Computed values

Compound, Space group, System, Theory, Remark, Reciprocal of the direction-averaged inverse hole effective mass [m_e]
Mg6PbO8, Fm-3m, -, DFT-PBEsol, doubtful, 1.442
cubic Ba4N2S, "Fd-3m, no. 227", -, DFT-PBEsol, -, 5.028
tetragonal CTe2, "P42/mnm, no. 136", pressurized to 1.5 GPa, TASK, -, 0.396
triclinic C26H18Se2, "P-1, no. 2", pressurized to 4 GPa, r2SCAN+rVV10, doubtful, 2.592